Simulation summary

According to DFT (PBEsol), a neutral vacant vanadium site (next to 2 S, 2 Se and 8 V) in S₂Se₂V₅ in C2/m (27-atom cell) has a density of states N(E) averaged over approximately E_F ± 0.4 eV of 0.732 states/eV per atom.